- tetragonal CePtN (P4/nmm): r²SCAN density 10.60 g/cm³, energy above competing phases 83 meV/atom, cohesive energy 6.03 eV/atom, states at Fermi level 0.27 per eV per atom
- clinopyroxene ZnSiO₃ (C2/c): r²SCAN ratio of the lattice thermal conductivity in r2SCAN at 300 K in the best direction to that in the worst 2.7, lattice thermal conductivity in r2SCAN at 300 K in the worst direction 2.13 W/(m K), mean width of the phonons, as a share of their frequency, in r2SCAN at 300 K 3.0 %, lattice thermal conductivity in its best direction at 300 K by the Boltzmann equation in r2SCAN 5.79 W/(m K), free path beyond which half of the heat is carried at 300 K by the Boltzmann equation in r2SCAN 7.6 nm, mean lattice thermal conductivity with one isotope of each element at 300 K by the Boltzmann equation in r2SCAN 3.45 W/(m K)
- hexagonal SrPdP (P6̄m2): r2SCAN, from the optical spectrum plasma energy of the free electrons 4.94 eV
- tetragonal LaHoO₂Te (P4/nmm), temperature: 300: r²SCAN lattice thermal conductivity in its best direction at 300 K by the Boltzmann equation in r2SCAN 6.68 W/(m K), mean lattice thermal conductivity with one isotope of each element at 300 K by the Boltzmann equation in r2SCAN 5.08 W/(m K), share of the heat-carrying phonons' scattering that is by four-phonon collisions at 300 K by the Boltzmann equation in r2SCAN 12 %, free path beyond which half of the heat is carried at 300 K by the Boltzmann equation in r2SCAN 8.7 nm